a free-standing (-111) film of 5 cation layers cut from monoclinic (P21/c) HfO2, with 1 NH3 taken up on each face per 44 Å² cell by one-shot HSE06 on r2SCAN+rVV10 orbitals and geometries (remark: not checked against measurements; sensitive to the arrangement of H) -> IP − IP_bare (each from the bulk valence band edge and averaged over both faces) -1.60 eV